Calculated properties

Crystal; Symmetry; Method; Remark; Calculated lowest direct bandgap [eV]
Pr2O2Te; I4/mmm; HSE06; 4f levels left out; 2.99
HfSiS4; C2/m; HSE06; -; 2.25